Q: What does WC give for Cu₂O₂Sr in I4₁/amd (+2% uniaxial strain along [001])?
A: The theoretical smallest direct gap is 1.736 eV.
As measured, Cu2O2Sr (I41/amd) has a band gap of 3.2 eV (p-type).

Task: estimate the DD-RSH-CAM+SOC result for BaMoO₈SrW in I4̄.
Answer: theoretical smallest direct gap 7.711 eV

Q: What does PBEsol give for Pb4CdSTe4 in R-3m?
A: The theoretical smallest direct gap is 0.568 eV.

Task: estimate the HSE06 result for Hg₃Te₅Zn₂ in I4̄m2.
Answer: theoretical smallest direct gap 0.678 eV

Task: estimate the HSE06 result for BaF₄Ge in P4/mmm.
Answer: theoretical smallest direct gap 5.965 eV and hole mass (harmonic mean over directions) 2.111 m_e

Task: estimate the HSE06 result for CaLi₂OSe in P4/mmm.
Answer: theoretical smallest direct gap 3.869 eV

Q: What does HSE06 give for AlAs₃BGa in P3m1 (at 7.5 GPa)?
A: The theoretical smallest direct gap is 1.309 eV.

Task: estimate the r²SCAN result for BiCuSrTe₃ in P2₁/m.
Answer: theoretical smallest direct gap 0.776 eV